Compound & Case & Theory & Quadrupole coupling eQVzz/h of ⁶⁹Ga [MHz] & Field-gradient asymmetry η & Net spin on the atom (in its Voronoi cell) [electrons] & Net s spin on the atom (in its PAW sphere) [electrons] & Net p spin on the atom (in its PAW sphere) [electrons] & Net d spin on the atom (in its PAW sphere) [electrons] \\
\hline
GaN & Ga$_\text{N}$ defect, charge -1, spin 1/2, about Cs symmetry, nucleus: Ga with 4 N at 1.91 to 1.95 Å, 4.94 Å from the atom with the most spin, mean of 2 alike & hybrid DFT (HSE06) & 6.15 & 0.67 & 0.006 & 0.002 & 0.004 & 0.001 \\